DFT results

We ran r²SCAN+rVV10 on a Cu adatom on bare RuAl(110) (remark: this method missed its lab check on metal adatoms; the program warned about an electronic state; the slab's magnetism may be an artefact) and found that its E_ad, free-atom reference (negative for exothermic adsorption) is -3.475 eV.

When a single Ge adatom on Ru(0001) is calculated with PBEsol (remark: not checked against measurements), the E_ad, free-atom reference (negative for exothermic adsorption) is -5.327 eV.

We ran PBEsol on a single Rh adatom on W(211) (remark: the same calculation in r2SCAN+rVV10 missed its lab check on metal adatoms) and found that its E_ad, free-atom reference (negative for exothermic adsorption) is -7.305 eV.

When one adsorbed Cl atom on an Mo(110) substrate is calculated with RPBE (remark: not checked against measurements), the E_ad, free-atom reference (negative for exothermic adsorption) is -3.868 eV.

When a single Al_ad on Si(111) with all top-layer Si atoms singly Cl-terminated is calculated with r²SCAN+rVV10 (remark: this method missed its lab check on metal adatoms; may depend on the cell and k-mesh), the E_ad, free-atom reference (negative for exothermic adsorption) is -1.554 eV.

When a single Ru adatom on Cu(111) with 0.25 ML Co substituted into the top layer is calculated with r²SCAN+rVV10 (remark: this method missed its lab check on metal adatoms; the added element's arrangement is assumed), the E_ad, free-atom reference (negative for exothermic adsorption) is -4.141 eV.

When a single Ru adatom on Co(10-10) is calculated with RPBE (remark: the same calculation in r2SCAN+rVV10 missed its lab check on metal adatoms), the E_ad, free-atom reference (negative for exothermic adsorption) is -4.622 eV.

When a single Ru adatom on two layers of pseudomorphic Ru on Ir(111) is calculated with RPBE (remark: the same calculation in r2SCAN+rVV10 missed its lab check on metal adatoms; the added element's arrangement is assumed), the E_ad, free-atom reference (negative for exothermic adsorption) is -4.971 eV.

When one adsorbed Ti atom on an Al(111) substrate is calculated with RPBE (remark: the same calculation in r2SCAN+rVV10 missed its lab check on metal adatoms), the E_ad, free-atom reference (negative for exothermic adsorption) is -2.966 eV.

We ran r²SCAN+rVV10 on a single Cl adatom on Ni(111) (remark: not checked against measurements) and found that its E_ad, free-atom reference (negative for exothermic adsorption) is -3.964 eV.

We ran PBEsol on a single Cu adatom on Ta(110) with 0.25 ML Ag substituted into the top layer (remark: the same calculation in r2SCAN+rVV10 missed its lab check on metal adatoms; the added element's arrangement is assumed) and found that its E_ad, free-atom reference (negative for exothermic adsorption) is -3.804 eV.

We ran r²SCAN+rVV10 on a single Rh adatom on bare InP(110) (remark: this method missed its lab check on metal adatoms; it lies within the top layers, so is no ordinary adatom) and found that its E_ad, free-atom reference (negative for exothermic adsorption) is -4.277 eV.

We ran r²SCAN+rVV10 on a single Rh adatom on Rh(111) under 3% of biaxial compression (remark: this method missed its lab check on metal adatoms; the program warned about an electronic state; the slab's magnetism may be an artefact) and found that its E_ad, free-atom reference (negative for exothermic adsorption) is -4.167 eV.

We ran PBEsol on a single Ti adatom on monolayer MoS2 (remark: the same calculation in r2SCAN+rVV10 missed its lab check on metal adatoms; the adatom is metastable, as it's lower once it enters or rearranges the surface; functionals disagree on its spin) and found that its E_ad, free-atom reference (negative for exothermic adsorption) is -3.161 eV.

When a Ru adatom on bare GaN(10-10) is calculated with PBEsol (remark: the same calculation in r2SCAN+rVV10 missed its lab check on metal adatoms), the E_ad, free-atom reference (negative for exothermic adsorption) is -3.660 eV.

We ran PBEsol on a single Mo adatom on bare MgO(100) (remark: the same calculation in r2SCAN+rVV10 missed its lab check on metal adatoms) and found that its E_ad, free-atom reference (negative for exothermic adsorption) is -0.592 eV.